Calculated properties

compound	space group	functional	result
Ca3 Sb4 Y2	Cc	r2SCAN meta-GGA	density 4.81 g/cm³; energy above competing phases 24 meV/atom; cohesive energy 4.03 eV/atom
WMoO4	Cmmm	r2SCAN+U	bulk modulus 234 GPa
lithium perrhenate	P63mc	r2SCAN meta-GGA	bulk modulus 23 GPa
Hf1 P1 S6 Sb1	P-1	r2SCAN+rVV10	volume 25 Å³ per atom
Fe3 Ir1 Si2 Ti2	Pn-3m	r2SCAN meta-GGA	density 8.70 g/cm³; energy above competing phases 99 meV/atom; cohesive energy 5.54 eV/atom; states at Fermi level 0.33 per eV per atom
PtIrBr7	C2/c	r2SCAN+rVV10	magnetic moment 0.0 μB per atom
Cs1 Mn1 Se2	I-42d	r2SCAN meta-GGA	magnetic moment 1.0 μB per atom
ordered Ga0.5Al0.5N	P3m1	HSE06 hybrid DFT	calculated least direct gap 4.21 eV; calculated band gap with spin-orbit coupling 4.20 eV